Ag$_{3}$VTe$_{4}$ (#215); r²SCAN+rVV10; volume 31.5 Å³/atom
TiNiBi (#216); r²SCAN+rVV10; volume 18.4 Å³/atom